Simulation summary

compound  space group  theory  remark  mixing enthalpy with respect to Fm-3m YSb and Fm-3m ScSb [meV atom⁻¹]
Y2ScSb3  Immm  PBEsol  doubtful: it includes the strain energy of another functional's geometry  16.69